Calculated properties

According to r2SCAN, Hf2RuSi2 (Immm) has a bare plasma frequency ωpl of 3.58 eV, a √⟨v_F²⟩ of 4.24 ×10⁵ m/s, a ρλ of 17.0 ×10⁻¹⁶ Ω m², a min. plasma freq. of 2.71 eV, a highest plasma frequency ωp in any direction of 4.24 eV and a resistivity scaling figure of merit ρλ for the best axis of 12.1 ×10⁻¹⁶ Ω m².
At the r2SCAN level, Ba8IrAg2Au (P2/m) shows a bare plasma frequency ωpl of 1.93 eV, a √⟨v_F²⟩ of 3.23 ×10⁵ m/s, a ρλ of 45.1 ×10⁻¹⁶ Ω m², a min. plasma freq. of 1.73 eV, a highest plasma frequency ωp in any direction of 2.10 eV and a resistivity scaling figure of merit ρλ for the best axis of 37.8 ×10⁻¹⁶ Ω m².